Computed values

We ran DFT (PBEsol) on Mg$_3$O$_5$Sr$_2$ (space group Immm) and found that its G$_{VRH}$ is 63.21 GPa, its VRH Young's modulus is 159.4 GPa, its Hill-averaged Poisson ratio is 0.261, its polycrystalline longitudinal sound velocity is 6.777 km s⁻¹ and its isotropic aggregate V$_S$ is 3.854 km s⁻¹. We ran PET-MAD-S 1.6 (machine-learned potential) on CuInSTe (space group I2$_1$2$_1$2$_1$) and found that its G$_{VRH}$ is 20.74 GPa, its VRH Young's modulus is 55.53 GPa, its Hill-averaged Poisson ratio is 0.339, its polycrystalline longitudinal sound velocity is 3.927 km s⁻¹, its isotropic aggregate V$_S$ is 1.939 km s⁻¹ and its Debye temperature (elastic) is 220.3 K.